Cd6O20TeTi6 (space group No. 1) by r2SCAN meta-GGA -> energy of formation -2.4 eV/atom